Relaxed structures from a DFT study of these cases:
- Mo(CO)6 adsorbed on a full inhibitor layer of iodoethane (bound by EtI → C2H5* + I*; 1.7 per nm²) on bare TiN(100)
- the reaction Mo(CO)6 → Mo(CO)5* + CO* at a full inhibitor layer of iodoethane (bound by EtI → C2H5* + I*; 1.7 per nm²) on bare TiN(100)
- Mo(CO)6 adsorbed on a full inhibitor layer of iodoethane (bound by EtI → C2H5* + I*; 1.7 per nm²), less one molecule per cell, on bare TiN(100)
- the reaction Mo(CO)6 → Mo(CO)5* + CO* at a full inhibitor layer of iodoethane (bound by EtI → C2H5* + I*; 1.7 per nm²), less one molecule per cell, on bare TiN(100)

They can include metastable forms and reference structures, such as a clean host or a free molecule. Learned potentials proposed many of the starting structures, and made any amorphous part.

A slab (C12H15I3MoN80O6Ti80), relaxed in r2SCAN+rVV10 with the first 80 atoms held:
197
Lattice="13.3585 0 0 0 13.3585 0 0 0 25" pbc="T T F"
N 0 0 6
N 6.679 0 6
Ti 4.676 0.668 6
Ti 11.355 0.668 6
N 2.672 1.336 6
N 9.351 1.336 6
Ti 0.668 2.004 6
Ti 7.347 2.004 6
N 5.343 2.672 6
N 12.023 2.672 6
Ti 3.34 3.34 6
Ti 10.019 3.34 6
N 1.336 4.008 6
N 8.015 4.008 6
Ti 6.011 4.676 6
Ti 12.691 4.676 6
N 4.008 5.343 6
N 10.687 5.343 6
Ti 2.004 6.011 6
Ti 8.683 6.011 6
N 0 6.679 6
N 6.679 6.679 6
Ti 4.676 7.347 6
Ti 11.355 7.347 6
N 2.672 8.015 6
N 9.351 8.015 6
Ti 0.668 8.683 6
Ti 7.347 8.683 6
N 5.343 9.351 6
N 12.023 9.351 6
Ti 3.34 10.019 6
Ti 10.019 10.019 6
N 1.336 10.687 6
N 8.015 10.687 6
Ti 6.011 11.355 6
Ti 12.691 11.355 6
N 4.008 12.023 6
N 10.687 12.023 6
Ti 2.004 12.691 6
Ti 8.683 12.691 6
Ti 0 0 8.112
Ti 6.679 0 8.112
N 4.676 0.668 8.112
N 11.355 0.668 8.112
Ti 2.672 1.336 8.112
Ti 9.351 1.336 8.112
N 0.668 2.004 8.112
N 7.347 2.004 8.112
Ti 5.343 2.672 8.112
Ti 12.023 2.672 8.112
N 3.34 3.34 8.112
N 10.019 3.34 8.112
Ti 1.336 4.008 8.112
Ti 8.015 4.008 8.112
N 6.011 4.676 8.112
N 12.691 4.676 8.112
Ti 4.008 5.343 8.112
Ti 10.687 5.343 8.112
N 2.004 6.011 8.112
N 8.683 6.011 8.112
Ti 0 6.679 8.112
Ti 6.679 6.679 8.112
N 4.676 7.347 8.112
N 11.355 7.347 8.112
Ti 2.672 8.015 8.112
Ti 9.351 8.015 8.112
N 0.668 8.683 8.112
N 7.347 8.683 8.112
Ti 5.343 9.351 8.112
Ti 12.023 9.351 8.112
N 3.34 10.019 8.112
N 10.019 10.019 8.112
Ti 1.336 10.687 8.112
Ti 8.015 10.687 8.112
N 6.011 11.355 8.112
N 12.691 11.355 8.112
Ti 4.008 12.023 8.112
Ti 10.687 12.023 8.112
N 2.004 12.691 8.112
N 8.683 12.691 8.112
N 0.003 0.008 10.245
N 6.683 -0.001 10.242
Ti 4.664 0.661 10.228
Ti 11.332 0.652 10.228
N 2.67 1.337 10.243
N 9.354 1.347 10.246
Ti 0.68 2.037 10.221
Ti 7.356 1.998 10.237
N 12.024 2.672 10.243
Ti 3.318 3.345 10.231
Ti 10.031 3.377 10.226
N 1.334 4.012 10.24
N 8.015 4.008 10.243
Ti 6.019 4.695 10.228
Ti 12.702 4.686 10.235
N 4.009 5.342 10.246
N 10.693 5.347 10.24
Ti 2.001 6.002 10.233
Ti 8.694 6.009 10.227
N 0.001 6.684 10.246
Ti 11.341 7.316 10.23
Ti 4.65 7.356 10.226
N 2.67 8.008 10.237
N 9.352 8.02 10.25
Ti 0.703 8.669 10.224
Ti 7.345 8.656 10.245
N 12.027 9.342 10.249
Ti 3.341 10.005 10.223
Ti 10.016 10.039 10.232
N 1.334 10.687 10.242
Ti 5.993 11.362 10.231
Ti 12.671 11.36 10.213
Ti 2.027 12.686 10.223
Ti 8.707 12.685 10.243
N 5.342 2.673 10.25
N 6.676 6.68 10.27
N 5.347 9.349 10.251
N 8.007 10.682 10.257
N 4.007 12.016 10.261
N 10.686 12.022 10.259
Ti 6.678 0 12.233
Ti 12.032 2.68 12.231
Ti 8.008 4.017 12.24
Ti 4.02 5.342 12.247
Ti 12.017 9.377 12.242
Ti 1.347 10.691 12.238
Ti 13.345 13.346 12.236
N 4.676 0.665 12.338
N 11.368 0.684 12.338
Ti 2.663 1.333 12.257
Ti 9.362 1.335 12.286
N 0.658 2.001 12.333
Ti 5.35 2.662 12.276
N 3.347 3.34 12.341
N 10.031 3.358 12.342
N 6.007 4.654 12.313
N 2.004 5.998 12.33
N 8.684 6.011 12.32
Ti 0.002 6.686 12.258
N 4.657 7.354 12.327
N 11.37 7.359 12.331
Ti 9.352 8.011 12.264
N 0.663 8.696 12.331
Ti 5.342 9.347 12.253
N 3.333 9.996 12.318
N 10.015 10.004 12.339
Ti 8.014 10.689 12.279
N 12.718 11.35 12.294
N 6.01 11.355 12.335
N 1.982 12.699 12.32
N 7.353 2.006 12.364
N 12.694 4.678 12.362
Ti 6.675 6.676 12.419
N 7.345 8.688 12.374
Ti 4.009 12.034 12.396
Ti 10.695 12.018 12.394
N 8.678 12.696 12.371
Ti 1.349 3.998 12.539
Ti 10.686 5.347 12.538
Ti 2.668 8.02 12.539
O 9.519 1.585 14.582
H 2.779 1.982 14.638
H 0.597 6.571 14.59
H 9.385 7.465 14.64
C 2.394 7.834 14.638
O 5.417 2.319 14.689
C 1.501 3.767 14.661
C 10.544 5.603 14.655
O 7.518 11.146 14.871
H 1.079 1.654 15.019
H 2.25 4.506 14.978
H 9.735 4.93 14.972
H 3.136 7.089 14.956
H 11.117 7.68 14.999
H 0.294 8.282 14.997
H 0.551 4.082 15.113
H 11.468 5.22 15.108
C 10.262 7.016 15.146
C 1.002 7.458 15.121
H 2.708 8.789 15.08
C 1.886 2.378 15.154
I 6.435 6.373 15.174
I 11.139 11.758 15.169
I 3.721 11.901 15.167
C 8.741 1.177 15.339
C 6.025 1.586 15.344
C 7.344 12.114 15.46
H 2.16 2.352 16.215
H 9.991 7.059 16.206
H 0.971 7.164 16.176
Mo 7.29 0.526 16.531
C 7.458 2.249 17.65
C 8.674 13.026 17.829
C 5.721 13.227 17.777
O 7.594 3.201 18.258
O 4.913 12.913 18.507
O 9.429 12.613 18.57

A slab (C12H15I3MoN80O6Ti80), relaxed in r2SCAN+rVV10 with the first 80 atoms held:
197
Lattice="13.3585 0 0 0 13.3585 0 0 0 25" pbc="T T F"
N 0 0 6
N 6.679 0 6
Ti 4.676 0.668 6
Ti 11.355 0.668 6
N 2.672 1.336 6
N 9.351 1.336 6
Ti 0.668 2.004 6
Ti 7.347 2.004 6
N 5.343 2.672 6
N 12.023 2.672 6
Ti 3.34 3.34 6
Ti 10.019 3.34 6
N 1.336 4.008 6
N 8.015 4.008 6
Ti 6.011 4.676 6
Ti 12.691 4.676 6
N 4.008 5.343 6
N 10.687 5.343 6
Ti 2.004 6.011 6
Ti 8.683 6.011 6
N 0 6.679 6
N 6.679 6.679 6
Ti 4.676 7.347 6
Ti 11.355 7.347 6
N 2.672 8.015 6
N 9.351 8.015 6
Ti 0.668 8.683 6
Ti 7.347 8.683 6
N 5.343 9.351 6
N 12.023 9.351 6
Ti 3.34 10.019 6
Ti 10.019 10.019 6
N 1.336 10.687 6
N 8.015 10.687 6
Ti 6.011 11.355 6
Ti 12.691 11.355 6
N 4.008 12.023 6
N 10.687 12.023 6
Ti 2.004 12.691 6
Ti 8.683 12.691 6
Ti 0 0 8.112
Ti 6.679 0 8.112
N 4.676 0.668 8.112
N 11.355 0.668 8.112
Ti 2.672 1.336 8.112
Ti 9.351 1.336 8.112
N 0.668 2.004 8.112
N 7.347 2.004 8.112
Ti 5.343 2.672 8.112
Ti 12.023 2.672 8.112
N 3.34 3.34 8.112
N 10.019 3.34 8.112
Ti 1.336 4.008 8.112
Ti 8.015 4.008 8.112
N 6.011 4.676 8.112
N 12.691 4.676 8.112
Ti 4.008 5.343 8.112
Ti 10.687 5.343 8.112
N 2.004 6.011 8.112
N 8.683 6.011 8.112
Ti 0 6.679 8.112
Ti 6.679 6.679 8.112
N 4.676 7.347 8.112
N 11.355 7.347 8.112
Ti 2.672 8.015 8.112
Ti 9.351 8.015 8.112
N 0.668 8.683 8.112
N 7.347 8.683 8.112
Ti 5.343 9.351 8.112
Ti 12.023 9.351 8.112
N 3.34 10.019 8.112
N 10.019 10.019 8.112
Ti 1.336 10.687 8.112
Ti 8.015 10.687 8.112
N 6.011 11.355 8.112
N 12.691 11.355 8.112
Ti 4.008 12.023 8.112
Ti 10.687 12.023 8.112
N 2.004 12.691 8.112
N 8.683 12.691 8.112
N 0.003 0.008 10.245
N 6.683 -0.001 10.242
Ti 4.664 0.661 10.228
Ti 11.332 0.652 10.228
N 2.67 1.337 10.243
N 9.354 1.347 10.246
Ti 0.68 2.037 10.221
Ti 7.355 1.998 10.237
N 12.024 2.672 10.243
Ti 3.318 3.344 10.231
Ti 10.031 3.377 10.226
N 1.334 4.012 10.241
N 8.016 4.007 10.243
Ti 6.019 4.695 10.229
Ti 12.702 4.686 10.234
N 4.009 5.342 10.247
N 10.693 5.347 10.239
Ti 2.001 6.002 10.233
Ti 8.694 6.009 10.226
N 0.001 6.684 10.246
Ti 11.341 7.316 10.23
Ti 4.65 7.356 10.226
N 2.67 8.008 10.237
N 9.352 8.02 10.25
Ti 0.703 8.67 10.224
Ti 7.345 8.655 10.244
N 12.027 9.342 10.249
Ti 3.341 10.005 10.223
Ti 10.017 10.039 10.231
N 1.334 10.687 10.242
Ti 5.992 11.362 10.231
Ti 12.671 11.36 10.213
Ti 2.028 12.686 10.223
Ti 8.707 12.686 10.242
N 5.342 2.674 10.25
N 6.676 6.68 10.27
N 5.347 9.349 10.251
N 8.008 10.682 10.256
N 4.007 12.017 10.262
N 10.687 12.022 10.26
Ti 6.678 -0.001 12.233
Ti 12.032 2.68 12.23
Ti 8.009 4.018 12.239
Ti 4.019 5.342 12.247
Ti 12.017 9.377 12.242
Ti 1.347 10.691 12.239
Ti 13.345 13.346 12.235
N 4.677 0.666 12.337
N 11.368 0.684 12.338
Ti 2.663 1.333 12.257
Ti 9.362 1.335 12.287
N 0.658 2.001 12.333
Ti 5.35 2.663 12.278
N 3.347 3.341 12.34
N 10.031 3.358 12.342
N 6.007 4.655 12.313
N 2.004 5.998 12.329
N 8.685 6.011 12.32
Ti 0.002 6.686 12.258
N 4.657 7.354 12.326
N 11.369 7.359 12.331
Ti 9.352 8.011 12.263
N 0.663 8.696 12.331
Ti 5.343 9.347 12.253
N 3.333 9.997 12.318
N 10.015 10.004 12.338
Ti 8.015 10.689 12.275
N 12.718 11.35 12.296
N 6.011 11.355 12.336
N 1.982 12.7 12.32
N 7.353 2.006 12.363
N 12.694 4.678 12.362
Ti 6.674 6.676 12.419
N 7.346 8.689 12.372
Ti 4.008 12.034 12.398
Ti 10.695 12.017 12.396
N 8.678 12.695 12.372
Ti 1.348 3.998 12.539
Ti 10.686 5.346 12.539
Ti 2.668 8.02 12.54
O 9.513 1.581 14.58
H 2.793 1.99 14.632
H 0.596 6.573 14.592
H 9.393 7.465 14.645
C 2.393 7.835 14.638
O 5.416 2.34 14.674
C 1.496 3.761 14.661
C 10.544 5.598 14.655
O 7.484 11.164 14.913
H 1.094 1.643 15.01
H 2.235 4.508 14.983
H 9.732 4.928 14.971
H 3.135 7.09 14.957
H 11.126 7.672 15.002
H 0.294 8.284 14.996
C 1.895 2.375 15.15
H 0.54 4.062 15.111
H 11.467 5.21 15.108
C 10.269 7.011 15.149
C 1.001 7.46 15.121
H 2.708 8.791 15.08
I 6.439 6.387 15.175
I 11.12 11.758 15.171
I 3.715 11.909 15.167
C 8.732 1.191 15.343
C 6.021 1.615 15.342
C 7.318 12.14 15.489
H 2.168 2.345 16.211
H 9.999 7.054 16.21
H 0.97 7.168 16.177
Mo 7.276 0.565 16.542
C 7.454 2.296 17.646
C 8.655 13.069 17.849
C 5.694 13.29 17.785
O 7.593 3.255 18.243
O 4.873 12.989 18.507
O 9.413 12.657 18.588

A slab (C12H15I3MoN80O6Ti80), relaxed in r2SCAN+rVV10 with the first 80 atoms held:
197
Lattice="13.3585 0 0 0 13.3585 0 0 0 25" pbc="T T F"
N 0 0 6
N 6.679 0 6
Ti 4.676 0.668 6
Ti 11.355 0.668 6
N 2.672 1.336 6
N 9.351 1.336 6
Ti 0.668 2.004 6
Ti 7.347 2.004 6
N 5.343 2.672 6
N 12.023 2.672 6
Ti 3.34 3.34 6
Ti 10.019 3.34 6
N 1.336 4.008 6
N 8.015 4.008 6
Ti 6.011 4.676 6
Ti 12.691 4.676 6
N 4.008 5.343 6
N 10.687 5.343 6
Ti 2.004 6.011 6
Ti 8.683 6.011 6
N 0 6.679 6
N 6.679 6.679 6
Ti 4.676 7.347 6
Ti 11.355 7.347 6
N 2.672 8.015 6
N 9.351 8.015 6
Ti 0.668 8.683 6
Ti 7.347 8.683 6
N 5.343 9.351 6
N 12.023 9.351 6
Ti 3.34 10.019 6
Ti 10.019 10.019 6
N 1.336 10.687 6
N 8.015 10.687 6
Ti 6.011 11.355 6
Ti 12.691 11.355 6
N 4.008 12.023 6
N 10.687 12.023 6
Ti 2.004 12.691 6
Ti 8.683 12.691 6
Ti 0 0 8.112
Ti 6.679 0 8.112
N 4.676 0.668 8.112
N 11.355 0.668 8.112
Ti 2.672 1.336 8.112
Ti 9.351 1.336 8.112
N 0.668 2.004 8.112
N 7.347 2.004 8.112
Ti 5.343 2.672 8.112
Ti 12.023 2.672 8.112
N 3.34 3.34 8.112
N 10.019 3.34 8.112
Ti 1.336 4.008 8.112
Ti 8.015 4.008 8.112
N 6.011 4.676 8.112
N 12.691 4.676 8.112
Ti 4.008 5.343 8.112
Ti 10.687 5.343 8.112
N 2.004 6.011 8.112
N 8.683 6.011 8.112
Ti 0 6.679 8.112
Ti 6.679 6.679 8.112
N 4.676 7.347 8.112
N 11.355 7.347 8.112
Ti 2.672 8.015 8.112
Ti 9.351 8.015 8.112
N 0.668 8.683 8.112
N 7.347 8.683 8.112
Ti 5.343 9.351 8.112
Ti 12.023 9.351 8.112
N 3.34 10.019 8.112
N 10.019 10.019 8.112
Ti 1.336 10.687 8.112
Ti 8.015 10.687 8.112
N 6.011 11.355 8.112
N 12.691 11.355 8.112
Ti 4.008 12.023 8.112
Ti 10.687 12.023 8.112
N 2.004 12.691 8.112
N 8.683 12.691 8.112
N 0.01 0.004 10.249
N 6.683 0.005 10.244
Ti 4.656 0.659 10.223
Ti 11.349 0.651 10.225
Ti 0.696 2.026 10.227
N 12.023 2.668 10.246
Ti 3.315 3.353 10.241
Ti 10.013 3.382 10.249
N 1.33 4.013 10.247
N 8.012 4.006 10.223
Ti 12.697 4.672 10.228
N 10.69 5.342 10.241
Ti 2.004 6.004 10.235
Ti 8.686 5.976 10.243
N 13.356 6.68 10.242
Ti 4.644 7.346 10.238
Ti 11.332 7.311 10.22
N 2.67 8.011 10.241
N 9.348 8.014 10.245
Ti 7.339 8.649 10.224
Ti 0.703 8.673 10.221
N 5.344 9.345 10.25
N 12.028 9.34 10.243
Ti 3.338 10.006 10.228
Ti 10.031 10.047 10.214
N 1.333 10.688 10.247
N 8.011 10.68 10.238
Ti 5.992 11.359 10.208
Ti 12.675 11.361 10.223
Ti 2.027 12.684 10.249
Ti 8.708 12.685 10.217
N 2.674 1.336 10.251
N 9.355 1.346 10.255
Ti 7.36 2.028 10.255
N 5.341 2.68 10.255
Ti 6.036 4.704 10.274
N 4.011 5.343 10.252
N 6.675 6.68 10.278
N 4.006 12.015 10.263
N 10.691 12.025 10.255
Ti 5.342 2.666 12.243
Ti 13.345 6.687 12.238
Ti 9.342 8.013 12.243
Ti 12.01 9.369 12.23
Ti 8.03 10.69 12.23
Ti 13.352 13.345 12.245
Ti 6.674 13.352 12.243
N 4.689 0.671 12.322
N 11.367 0.68 12.331
Ti 2.674 1.317 12.311
Ti 9.362 1.309 12.253
N 0.669 1.99 12.324
Ti 12.025 2.673 12.251
N 3.333 3.343 12.346
N 12.68 4.683 12.318
Ti 4.004 5.359 12.307
N 1.983 6.016 12.349
N 8.701 6.022 12.32
N 4.661 7.363 12.349
N 11.351 7.363 12.321
N 0.646 8.678 12.317
N 7.354 8.71 12.314
Ti 5.347 9.355 12.26
N 3.338 10.01 12.311
N 10.016 10.005 12.333
Ti 1.342 10.685 12.263
N 6.045 11.343 12.268
N 12.705 11.344 12.332
N 8.672 12.689 12.332
N 7.341 1.965 12.36
N 10.052 3.331 12.373
Ti 8.022 3.992 12.353
N 5.98 4.685 12.361
Ti 6.685 6.699 12.419
Ti 4.027 12.02 12.397
Ti 10.694 12.021 12.413
N 2.003 12.681 12.382
Ti 1.329 3.994 12.521
Ti 2.655 8.029 12.544
Ti 10.691 5.358 12.554
C 7.587 3.633 14.403
O 2.978 1.425 14.574
H 12.336 2.937 14.567
C 0.968 3.88 14.634
O 3.886 5.385 14.587
C 2.447 8.318 14.64
H 1.806 10.418 14.577
C 10.843 5.584 14.664
H 12.796 6.606 14.731
H 0.681 4.894 14.936
H 0.498 9.251 14.932
H 0.295 1.845 15.024
H 11.105 4.587 15.035
H 9.823 5.79 15.015
H 3.477 8.463 14.994
C 13.297 2.873 15.119
H 1.924 3.681 15.123
H 2.098 7.371 15.074
H 11.412 7.644 15.079
C 1.558 9.466 15.091
I 4.612 11.77 15.133
C 3.841 1.933 15.175
C 11.802 6.631 15.216
I 6.956 7.004 15.186
I 10.728 12.074 15.169
O 7.06 3.213 15.343
C 4.323 4.576 15.298
H 1.681 9.723 16.148
H 13.003 3.02 16.165
H 12.008 6.505 16.284
Mo 4.964 3.047 16.389
C 5.667 1.353 17.424
C 3.297 3.077 17.418
C 5.734 4.351 17.845
O 6.021 0.45 18.013
O 2.312 3.097 18.006
O 6.022 5.066 18.679

A slab (C12H15I3MoN80O6Ti80), relaxed in r2SCAN+rVV10 with the first 80 atoms held:
197
Lattice="13.3585 0 0 0 13.3585 0 0 0 25" pbc="T T F"
N 0 0 6
N 6.679 0 6
Ti 4.676 0.668 6
Ti 11.355 0.668 6
N 2.672 1.336 6
N 9.351 1.336 6
Ti 0.668 2.004 6
Ti 7.347 2.004 6
N 5.343 2.672 6
N 12.023 2.672 6
Ti 3.34 3.34 6
Ti 10.019 3.34 6
N 1.336 4.008 6
N 8.015 4.008 6
Ti 6.011 4.676 6
Ti 12.691 4.676 6
N 4.008 5.343 6
N 10.687 5.343 6
Ti 2.004 6.011 6
Ti 8.683 6.011 6
N 0 6.679 6
N 6.679 6.679 6
Ti 4.676 7.347 6
Ti 11.355 7.347 6
N 2.672 8.015 6
N 9.351 8.015 6
Ti 0.668 8.683 6
Ti 7.347 8.683 6
N 5.343 9.351 6
N 12.023 9.351 6
Ti 3.34 10.019 6
Ti 10.019 10.019 6
N 1.336 10.687 6
N 8.015 10.687 6
Ti 6.011 11.355 6
Ti 12.691 11.355 6
N 4.008 12.023 6
N 10.687 12.023 6
Ti 2.004 12.691 6
Ti 8.683 12.691 6
Ti 0 0 8.112
Ti 6.679 0 8.112
N 4.676 0.668 8.112
N 11.355 0.668 8.112
Ti 2.672 1.336 8.112
Ti 9.351 1.336 8.112
N 0.668 2.004 8.112
N 7.347 2.004 8.112
Ti 5.343 2.672 8.112
Ti 12.023 2.672 8.112
N 3.34 3.34 8.112
N 10.019 3.34 8.112
Ti 1.336 4.008 8.112
Ti 8.015 4.008 8.112
N 6.011 4.676 8.112
N 12.691 4.676 8.112
Ti 4.008 5.343 8.112
Ti 10.687 5.343 8.112
N 2.004 6.011 8.112
N 8.683 6.011 8.112
Ti 0 6.679 8.112
Ti 6.679 6.679 8.112
N 4.676 7.347 8.112
N 11.355 7.347 8.112
Ti 2.672 8.015 8.112
Ti 9.351 8.015 8.112
N 0.668 8.683 8.112
N 7.347 8.683 8.112
Ti 5.343 9.351 8.112
Ti 12.023 9.351 8.112
N 3.34 10.019 8.112
N 10.019 10.019 8.112
Ti 1.336 10.687 8.112
Ti 8.015 10.687 8.112
N 6.011 11.355 8.112
N 12.691 11.355 8.112
Ti 4.008 12.023 8.112
Ti 10.687 12.023 8.112
N 2.004 12.691 8.112
N 8.683 12.691 8.112
N 0.002 0.004 10.242
Ti 11.347 0.648 10.227
Ti 4.68 0.674 10.228
N 2.674 1.335 10.241
Ti 0.687 2.03 10.222
Ti 7.353 2.009 10.243
N 12.02 2.669 10.246
Ti 3.315 3.349 10.243
N 1.332 4.013 10.248
N 8.012 4.004 10.223
Ti 12.7 4.676 10.232
N 10.692 5.344 10.243
Ti 2.011 6.006 10.246
Ti 8.687 5.984 10.241
N 0 6.679 10.243
Ti 4.648 7.335 10.239
Ti 11.335 7.313 10.219
N 2.671 8.004 10.245
N 9.349 8.019 10.243
Ti 0.701 8.667 10.225
Ti 7.337 8.652 10.217
N 5.346 9.348 10.247
N 12.025 9.34 10.244
Ti 3.335 9.981 10.22
Ti 10.022 10.052 10.218
N 1.334 10.683 10.242
N 8.011 10.684 10.244
Ti 6.018 11.375 10.23
Ti 12.676 11.356 10.216
N 4.007 12.014 10.242
Ti 2.006 12.69 10.226
Ti 8.688 12.695 10.227
N 6.682 0.007 10.253
N 9.356 1.348 10.254
N 5.341 2.682 10.257
Ti 10.014 3.384 10.253
Ti 6.033 4.698 10.259
N 4.012 5.335 10.262
N 6.676 6.678 10.275
N 10.686 12.027 10.257
Ti 13.352 6.69 12.249
Ti 9.339 8.018 12.239
Ti 5.351 9.345 12.245
Ti 12.007 9.371 12.23
Ti 1.34 10.676 12.246
Ti 8.02 10.7 12.243
Ti 4.018 12.024 12.231
Ti 13.346 13.338 12.236
Ti 6.672 0.015 12.349
N 4.668 0.662 12.334
N 11.364 0.68 12.336
Ti 2.658 1.311 12.285
Ti 9.355 1.315 12.255
N 0.664 1.985 12.314
N 7.349 2.003 12.317
Ti 5.348 2.657 12.263
Ti 12.026 2.672 12.253
N 3.329 3.325 12.345
Ti 8.025 4.01 12.334
N 12.685 4.683 12.318
Ti 4.019 5.338 12.329
N 8.702 6.03 12.321
N 11.351 7.371 12.306
N 0.653 8.68 12.337
N 7.354 8.712 12.297
N 3.349 10.021 12.333
N 10.012 10.008 12.333
N 12.707 11.343 12.319
N 1.999 12.667 12.346
N 8.681 12.694 12.332
N 10.051 3.335 12.372
N 6.011 4.674 12.35
N 1.995 6.008 12.372
Ti 6.685 6.695 12.418
N 4.667 7.352 12.35
N 6.009 11.347 12.368
Ti 10.694 12.021 12.416
Ti 1.336 3.995 12.525
Ti 10.692 5.369 12.538
Ti 2.673 8.02 12.545
C 8.305 3.842 14.503
O 2.627 1.061 14.556
H 12.299 3.076 14.555
C 1.003 3.836 14.633
O 4.158 4.988 14.586
C 10.928 5.691 14.647
H 12.991 6.476 14.558
C 2.533 8.277 14.656
H 1.048 9.889 14.691
H 2.729 10.427 14.94
H 0.157 1.859 14.988
H 0.829 4.859 14.983
H 9.965 6.055 15.029
H 1.886 7.462 15.009
H 11.756 7.683 14.96
C 13.25 2.911 15.103
H 1.951 3.53 15.084
C 4.569 4.033 15.122
H 11.076 4.698 15.083
C 12.034 6.635 15.097
H 3.533 8.072 15.062
C 2.018 9.622 15.15
C 3.443 1.544 15.239
I 6.911 7.082 15.169
I 10.828 11.977 15.167
I 6.744 0.406 15.259
O 8.661 3.64 15.558
H 12.969 3.063 16.151
H 12.308 6.509 16.15
H 1.828 9.648 16.228
Mo 4.826 2.443 16.311
C 3.454 3.416 17.33
C 6.351 3.413 17.39
C 4.682 0.999 17.811
O 2.635 3.968 17.916
O 7.105 3.961 18.038
O 4.507 0.252 18.65

A slab (C6H15I3N80Ti80), relaxed in r2SCAN+rVV10 with the first 80 atoms held:
184
Lattice="13.3585 0 0 0 13.3585 0 0 0 25" pbc="T T F"
N 0 0 6
N 6.679 0 6
Ti 4.676 0.668 6
Ti 11.355 0.668 6
N 2.672 1.336 6
N 9.351 1.336 6
Ti 0.668 2.004 6
Ti 7.347 2.004 6
N 5.343 2.672 6
N 12.023 2.672 6
Ti 3.34 3.34 6
Ti 10.019 3.34 6
N 1.336 4.008 6
N 8.015 4.008 6
Ti 6.011 4.676 6
Ti 12.691 4.676 6
N 4.008 5.343 6
N 10.687 5.343 6
Ti 2.004 6.011 6
Ti 8.683 6.011 6
N 0 6.679 6
N 6.679 6.679 6
Ti 4.676 7.347 6
Ti 11.355 7.347 6
N 2.672 8.015 6
N 9.351 8.015 6
Ti 0.668 8.683 6
Ti 7.347 8.683 6
N 5.343 9.351 6
N 12.023 9.351 6
Ti 3.34 10.019 6
Ti 10.019 10.019 6
N 1.336 10.687 6
N 8.015 10.687 6
Ti 6.011 11.355 6
Ti 12.691 11.355 6
N 4.008 12.023 6
N 10.687 12.023 6
Ti 2.004 12.691 6
Ti 8.683 12.691 6
Ti 0 0 8.112
Ti 6.679 0 8.112
N 4.676 0.668 8.112
N 11.355 0.668 8.112
Ti 2.672 1.336 8.112
Ti 9.351 1.336 8.112
N 0.668 2.004 8.112
N 7.347 2.004 8.112
Ti 5.343 2.672 8.112
Ti 12.023 2.672 8.112
N 3.34 3.34 8.112
N 10.019 3.34 8.112
Ti 1.336 4.008 8.112
Ti 8.015 4.008 8.112
N 6.011 4.676 8.112
N 12.691 4.676 8.112
Ti 4.008 5.343 8.112
Ti 10.687 5.343 8.112
N 2.004 6.011 8.112
N 8.683 6.011 8.112
Ti 0 6.679 8.112
Ti 6.679 6.679 8.112
N 4.676 7.347 8.112
N 11.355 7.347 8.112
Ti 2.672 8.015 8.112
Ti 9.351 8.015 8.112
N 0.668 8.683 8.112
N 7.347 8.683 8.112
Ti 5.343 9.351 8.112
Ti 12.023 9.351 8.112
N 3.34 10.019 8.112
N 10.019 10.019 8.112
Ti 1.336 10.687 8.112
Ti 8.015 10.687 8.112
N 6.011 11.355 8.112
N 12.691 11.355 8.112
Ti 4.008 12.023 8.112
Ti 10.687 12.023 8.112
N 2.004 12.691 8.112
N 8.683 12.691 8.112
N 0.002 0.006 10.246
Ti 11.346 0.643 10.231
Ti 4.693 0.665 10.213
N 2.672 1.334 10.241
Ti 0.671 2.039 10.221
Ti 7.346 1.976 10.225
N 5.342 2.68 10.248
N 12.02 2.669 10.249
Ti 3.31 3.349 10.226
Ti 10.035 3.38 10.234
N 1.334 4.014 10.244
N 8.016 4 10.249
Ti 6.027 4.704 10.229
Ti 12.703 4.676 10.237
N 10.693 5.342 10.241
Ti 1.999 6.009 10.24
Ti 8.693 6.006 10.222
N -0.001 6.682 10.249
Ti 4.649 7.348 10.226
Ti 11.339 7.306 10.226
N 2.669 8.007 10.243
N 9.352 8.022 10.243
Ti 7.337 8.648 10.227
Ti 0.7 8.674 10.229
N 12.025 9.34 10.247
N 5.346 9.353 10.246
Ti 3.333 9.987 10.222
Ti 10.024 10.05 10.222
N 1.335 10.685 10.244
N 8.012 10.681 10.248
Ti 6.02 11.382 10.228
Ti 12.68 11.357 10.217
N 4.007 12.015 10.246
Ti 2.003 12.684 10.235
Ti 8.684 12.694 10.227
N 6.684 0 10.26
N 9.357 1.347 10.255
N 4.008 5.34 10.252
N 6.675 6.679 10.267
N 10.685 12.025 10.26
Ti 2.667 1.331 12.231
Ti 5.353 2.658 12.242
Ti 8.014 4.013 12.247
Ti 9.34 8.017 12.237
Ti 5.349 9.342 12.241
Ti 12.01 9.369 12.234
Ti 8.019 10.698 12.249
Ti 4.018 12.033 12.243
Ti 13.352 13.342 12.244
N 4.659 0.673 12.313
N 11.362 0.685 12.339
Ti 9.349 1.323 12.255
N 0.671 1.991 12.325
N 7.355 2.017 12.338
Ti 12.027 2.679 12.257
N 6.008 4.659 12.338
N 12.692 4.677 12.339
Ti 4.016 5.343 12.253
N 8.689 6.009 12.319
Ti 13.351 6.678 12.257
N 4.659 7.35 12.329
N 11.35 7.364 12.327
N 0.652 8.679 12.337
N 7.351 8.697 12.335
N 3.352 10.023 12.333
N 10.013 10.006 12.335
Ti 1.345 10.682 12.256
N 6.008 11.338 12.332
N 12.709 11.345 12.315
N 8.684 12.692 12.322
Ti 6.673 0.002 12.427
N 3.348 3.335 12.36
N 10.019 3.343 12.381
N 2.005 6.006 12.372
Ti 6.678 6.678 12.427
Ti 10.695 12.021 12.424
N 2.008 12.689 12.387
Ti 1.356 3.989 12.542
Ti 10.673 5.357 12.542
Ti 2.669 8.023 12.542
C 2.497 8.297 14.649
H 1.066 9.961 14.638
H 12.431 3.331 14.693
C 1.223 3.746 14.662
C 10.812 5.605 14.654
H 12.957 6.055 14.682
H 2.761 10.439 14.936
H 0.096 1.911 14.986
H 2.143 3.26 15.009
H 9.882 6.085 14.983
H 1.81 7.51 14.99
H 11.908 7.456 14.992
H 10.79 4.594 15.078
H 1.25 4.763 15.074
H 3.478 8.061 15.082
C 2.015 9.661 15.124
I 6.514 0.03 15.156
C 0.005 2.985 15.169
C 12.019 6.382 15.164
I 6.652 6.693 15.168
I 10.866 11.974 15.16
H 13.187 3.106 16.244
H 12.2 6.251 16.236
H 1.791 9.697 16.195
